Simulation summary

* Ta4NbMo3 (No. 47), neutral Nb vacancy (V_Nb), calculated in a cell of 32 atoms: DFT-r2SCAN density of states within about 0.4 eV of the Fermi energy 0.924 states/eV per atom
* Zr4CN3 (No. 2), neutral C on the N site (C_N) (site 3 of 3), calculated in a cell of 32 atoms: DFT-r2SCAN density of states within about 0.4 eV of the Fermi energy 0.268 states/eV per atom
* Rb2AcOsO6 (No. 225), Cl dopant on an O site (Cl_O), dopant: Cl, 16.7%: DFT-HSE06 density of states within about 0.4 eV of the Fermi energy 0.509 states/eV per atom
* Ru4Pt (P63/mmc), Au substituting for Pt, 25% Au: DFT-PBEsol density of states within about 0.4 eV of the Fermi energy 0.920 states/eV per atom
* Y2FePt3Ge4 (No. 115): r2SCAN-L density of states within about 0.4 eV of the Fermi energy 0.494 states/eV per atom
* MnFe3Ni8 (No. 69): DFT-HSE06 density of states within about 0.4 eV of the Fermi energy 0.328 states/eV per atom, spin polarisation in the vicinity of the Fermi level -33.94 %, highest spin magnetic moment among all atomic sites 3.943 μB
* Sc5Ge2Te2 (No. 64): DFT (LDA) density of states within about 0.4 eV of the Fermi energy 0.829 states/eV per atom
* YPd2Al3 (P6/mmm), neutral Pd-on-Al antisite, 54-atom cell: DFT-r2SCAN density of states within about 0.4 eV of the Fermi energy 0.427 states/eV per atom
* ZrTi6VN4 (No. 38): DFT-PBEsol density of states within about 0.4 eV of the Fermi energy 0.542 states/eV per atom
* Hf2BN (Cmcm), neutral Hf vacancy (7-fold site), 32-atom cell: DFT (LDA) density of states within about 0.4 eV of the Fermi energy 0.294 states/eV per atom
* NiIn2Te4 (No. 82), Fe dopant on a Ni site (Fe_Ni), substitution level 1/5: r2SCAN+rVV10 density of states within about 0.4 eV of the Fermi energy 0.265 states/eV per atom, spin polarisation in the vicinity of the Fermi level -45.36 %, cell spin magnetic moment 11.9 μB, highest spin magnetic moment among all atomic sites 3.451 μB
* Sc2InN (No. 63), neutral Sc vacancy (V_Sc) (4-fold site), calculated in a cell of 32 atoms: DFT (LDA) density of states within about 0.4 eV of the Fermi energy 0.522 states/eV per atom
* TaWS3Se, Cl substituting for S (site 1 of 3) in a sheet, 1 in 18: DFT-PBEsol density of states within about 0.4 eV of the Fermi energy 0.386 states/eV per atom
* Zr4Zn2In5 (No. 10), Hg dopant on a Zn site (Hg_Zn), dopant: Hg, 16.7%: DFT-HSE06 density of states within about 0.4 eV of the Fermi energy 0.328 states/eV per atom
* Sr3MgN (No. 221): DFT-HSE06 density of states within about 0.4 eV of the Fermi energy 0.608 states/eV per atom
* ordered Hf0.125Ti0.875N (No. 65): DFT (LDA) density of states within about 0.4 eV of the Fermi energy 0.423 states/eV per atom
* Ta3Si5C8 (No. 156), Nb dopant on a Ta site (Nb_Ta) (site 1 of 3), dopant: Nb, 16.7%: rMS-RPBEl density of states within about 0.4 eV of the Fermi energy 0.305 states/eV per atom
* Zr10AlSnSb4 (No. 97), Cd dopant on a Sb site (Cd_Sb), dopant: Cd, 12.5%: DFT (LDA) density of states within about 0.4 eV of the Fermi energy 0.814 states/eV per atom
* FeCoSi (No. 189), neutral Fe on the Co site (Fe_Co), calculated in a cell of 27 atoms: DFT-PBEsol density of states within about 0.4 eV of the Fermi energy 0.865 states/eV per atom, spin polarisation in the vicinity of the Fermi level -49.75 %, cell spin magnetic moment 25.44 μB, highest spin magnetic moment among all atomic sites 2.328 μB
* Zn3Al2Sn3N8 (Pm), Pb substituting for Sn (site 1 of 3), 1 in 6: OFR2 density of states within about 0.4 eV of the Fermi energy 0.141 states/eV per atom
* Ni8SiGe7 (R3): DFT-r2SCAN density of states within about 0.4 eV of the Fermi energy 0.433 states/eV per atom, excess enthalpy over a mechanical mixture of P213 NiSi and P213 NiGe 6.322 meV per atom
* WGe2 (No. 69): r2SCAN+SOC density of states within about 0.4 eV of the Fermi energy 0.232 states/eV per atom
* Y5Pd2Ag (Fmmm): DFT-PBEsol density of states within about 0.4 eV of the Fermi energy 1.094 states/eV per atom
* SrPdAgGe2 (I-4m2), Ga substituting for Ge, 1 in 10: DFT-r2SCAN density of states within about 0.4 eV of the Fermi energy 0.440 states/eV per atom
* Ca3ZnN (Pm-3m), P substituting for N, 1 in 8: mTASK density of states within about 0.4 eV of the Fermi energy 0.415 states/eV per atom
* B2 VRu, Lu dopant on a vanadium site (Lu_V), substitution level 1/16: DFT-HSE06 (remark: doubtful) density of states within about 0.4 eV of the Fermi energy 0.905 states/eV per atom
* La2IrSn8 (No. 65), Bi dopant on a Sn site (Bi_Sn) (site 2 of 3), substitution level 1/24: DFT-HSE06 density of states within about 0.4 eV of the Fermi energy 0.375 states/eV per atom
* La2RhNi8Al (No. 65): r2SCAN+rVV10 density of states within about 0.4 eV of the Fermi energy 0.921 states/eV per atom
* δ-WN: DFT-HSE06 density of states within about 0.4 eV of the Fermi energy 0.437 states/eV per atom
* MnCo3Ru2 (No. 38): DFT-PBEsol density of states within about 0.4 eV of the Fermi energy 1.282 states/eV per atom, excess enthalpy over a mechanical mixture of Amm2 MnRu5 and Amm2 MnCo5 37.36 meV per atom
* TiFeH (Pmma): PBEsol+SOC density of states within about 0.4 eV of the Fermi energy 0.633 states/eV per atom
* CdIn2Se4 (I41/amd): DFT-PBEsol (remark: doubtful: the average over energy may be far from the value at the Fermi level itself, and can even change the other way) density of states within about 0.4 eV of the Fermi energy 0.260 states/eV per atom